Calculated properties

compound, space group, functional, net magnetization [μB per atom]
K2Ta3Re3Se6, No. 174, r2SCAN+rVV10, 0.00